Calculated properties

| formula | space group | functional | result |
|---|---|---|---|
| Ba<sub>2</sub>AgZrSe<sub>5</sub> | Cmc2<sub>1</sub>, orthorhombic | r2SCAN+rVV10 | average Bader volume of Ag 21.8 Å^3; average Bader volume of Ba 26.3 Å^3; average Bader volume of Zr 14.0 Å^3; average Bader volume of Se 32.4 Å^3 |
| La<sub>6</sub>P<sub>3</sub>TeSe<sub>2</sub> | C2/m, monoclinic | r2SCAN+rVV10 | single-crystal elastic constant C46 -10.8 GPa |
| Y<sub>6</sub>RuSe<sub>5</sub> | C2/m, monoclinic | DFT-r2SCAN | Fermi-level DOS projected onto Y 4d orbitals (per eV per Y atom) 0.69; Fermi-level DOS projected onto Ru 4d orbitals (per eV per Ru atom) 0.20; Fermi-level DOS projected onto Se 4p orbitals (per eV per Se atom) 0.056 |
| Cs<sub>2</sub>NaNpBr<sub>6</sub> | Fm-3m, cubic | r2SCAN+rVV10 | site-resolved magnetic moment (Np) 3.73 μ_B |
| HfIrAl<sub>5</sub> | P4/mmm, tetragonal | DFT-r2SCAN | ε″ (interband, 3 eV) 14; ε″ (interband, 5 eV) 11 |
| Cu<sub>2</sub>AuZn<sub>3</sub> | Cmmm, orthorhombic | DFT-r2SCAN | L* 86; colour parameter a* 1; yellowness (b*) 7; chroma C* 7 |
| Cs<sub>2</sub>CoVSe<sub>4</sub> | Fddd, orthorhombic | r2SCAN+rVV10 | electron effective mass m* 7.70 m_0 |
| InSb (indium antimonide) | P4<sub>2</sub>/mnm, tetragonal | r2SCAN+rVV10 | occupied Sb 5p band center relative to the valence band maximum -2.43 eV |
| La<sub>6</sub>In<sub>2</sub>NF | Fm-3m, cubic | r2SCAN+rVV10 | ε″ (interband, 0.5 eV) 45; ε″ (interband, 0.75 eV) 29; ε″ (interband, 1 eV) 27; ε″ (interband, 1.25 eV) 24; ε″ (interband, 1.5 eV) 27; ε″ (interband, 2 eV) 18 |
| CaAgIn<sub>5</sub> | P4/mmm, tetragonal | DFT-r2SCAN | energy width ΔE of the hyperbolic window 0.00 eV; interband ε<sub>2</sub> averaged over 800–2500 nm 46 |
| HgCdSe<sub>2</sub> | P-4m2, tetragonal | r2SCAN+rVV10 | splitting of the top two valence bands 0.00 eV |
| ZrAuAl | P6<sub>3</sub>mc, hexagonal | DFT-r2SCAN | real dielectric function ε<sub>1</sub>(633 nm) 8.9; optical dielectric constant (imaginary part, 633 nm) 24 |